{"compound": "MgCuAl", "space_group": "Fmmm, #69", "method": "r²SCAN", "width of the hyperbolic region [eV]": 0.00, "mean ε2 over 800–2500 nm (interband only, no Drude term)": 53}
{"compound": "Y4Rh3Ga", "space_group": "Pmm2", "method": "r²SCAN", "width of the hyperbolic region [eV]": 0.00, "mean ε2 over 800–2500 nm (interband only, no Drude term)": 46}
{"compound": "BaPd2Si2", "space_group": "Cmcm, #63", "method": "r²SCAN", "width of the hyperbolic region [eV]": 0.00, "mean ε2 over 800–2500 nm (interband only, no Drude term)": 15}
{"compound": "ScMgZn3", "space_group": "Cmcm, #63", "method": "r²SCAN", "width of the hyperbolic region [eV]": 0.00, "mean ε2 over 800–2500 nm (interband only, no Drude term)": 45}
{"compound": "LaPdGa2", "space_group": "Cmmm, #65", "method": "r²SCAN", "width of the hyperbolic region [eV]": 0.00, "mean ε2 over 800–2500 nm (interband only, no Drude term)": 30}
{"compound": "SrLa2Mg9", "space_group": "R-3m", "method": "r²SCAN", "width of the hyperbolic region [eV]": 0.00, "mean ε2 over 800–2500 nm (interband only, no Drude term)": 43}
{"compound": "Ag7In2Sn2", "space_group": "C2/m, #12", "method": "r²SCAN", "width of the hyperbolic region [eV]": 0.00, "mean ε2 over 800–2500 nm (interband only, no Drude term)": 58}
{"compound": "Sr3Zn2Ga", "space_group": "P4/mmm, #123", "method": "r²SCAN", "width of the hyperbolic region [eV]": 0.00, "mean ε2 over 800–2500 nm (interband only, no Drude term)": 30}
{"compound": "MgNiSi", "space_group": "P4/nmm", "method": "r²SCAN", "width of the hyperbolic region [eV]": 0.00, "mean ε2 over 800–2500 nm (interband only, no Drude term)": 22}
{"compound": "ErRh4B4", "space_group": "P42/nmc, #137", "method": "r²SCAN", "width of the hyperbolic region [eV]": 0.00, "mean ε2 over 800–2500 nm (interband only, no Drude term)": 32}
{"compound": "Mg3Ni4In", "space_group": "P4/mmm, #123", "method": "r²SCAN", "width of the hyperbolic region [eV]": 0.00, "mean ε2 over 800–2500 nm (interband only, no Drude term)": 21}
{"compound": "Ag6Al5", "space_group": "Cm", "method": "r²SCAN", "width of the hyperbolic region [eV]": 0.00, "mean ε2 over 800–2500 nm (interband only, no Drude term)": 72}
{"compound": "AuInSn", "space_group": "Pnma, #62", "method": "r²SCAN", "width of the hyperbolic region [eV]": 0.00, "mean ε2 over 800–2500 nm (interband only, no Drude term)": 44}
{"compound": "Ca2Au4ZnAl3", "space_group": "P-4m2, #115", "method": "r²SCAN", "width of the hyperbolic region [eV]": 0.00, "mean ε2 over 800–2500 nm (interband only, no Drude term)": 43}
{"compound": "Ba4MgAg3", "space_group": "Pmm2, #25", "method": "r²SCAN", "width of the hyperbolic region [eV]": 0.00, "mean ε2 over 800–2500 nm (interband only, no Drude term)": 32}
{"compound": "Sr2Mg7", "space_group": "R-3m, #166", "method": "r²SCAN", "width of the hyperbolic region [eV]": 0.00, "mean ε2 over 800–2500 nm (interband only, no Drude term)": 39}